r2SCAN predicts that monoclinic Sc4GeTe2S [P2/m] has an energy of formation of -1.46 eV per atom.

r2SCAN gives hexagonal Er-Au-In compound ErAuIn [P-62m] an energy of formation of -0.87 eV per atom.

r2SCAN+rVV10 gives triclinic C14H28MnN6O4S2 [P-1] an energy of formation of -0.30 eV per atom.

r2SCAN+rVV10 predicts that monoclinic C6H9BrINO [P21/c] has an energy of formation of -0.26 eV per atom.

r2SCAN+rVV10 gives triclinic C26H24Br2CuN4O8 [P-1] an energy of formation of -0.29 eV per atom.

r2SCAN predicts that monoclinic Pt3BBi [C2/m] has an energy of formation of -0.21 eV per atom.

r2SCAN gives hexagonal Ni-Pt-Sn compound Ni4PtSn [P6/mmm] an energy of formation of -0.07 eV per atom.

r2SCAN gives monoclinic Ca2GaSbO6 [P21/c] an energy of formation of -2.49 eV per atom.

r2SCAN predicts that Na3MnCr3S8 [R-3m] has an energy of formation of -1.18 eV per atom.

r2SCAN predicts that Ba2GaNpO6 [Fm-3m] has an energy of formation of -3.01 eV per atom.

r2SCAN gives tetragonal Li2CePrO2Te2 [P4mm] an energy of formation of -2.42 eV per atom.

r2SCAN predicts that monoclinic Ni-Cu-Sn compound NiCu2Sn4 [C2/m] has an energy of formation of -0.02 eV per atom.

r2SCAN+rVV10 predicts that monoclinic In-Ga-Bi compound In2Ga3Bi2 [C2/m] has an energy of formation of 0.09 eV per atom.

r2SCAN+rVV10 predicts that hexagonal C4H12ClP [P63mc] has an energy of formation of -0.32 eV per atom.

r2SCAN+rVV10 predicts that orthorhombic CsUTiSe5 (cesium uranium titanium selenide) [Pmma] has an energy of formation of -1.41 eV per atom.

r2SCAN gives MgTiSn4 [I4/mcm] an energy of formation of -0.06 eV per atom.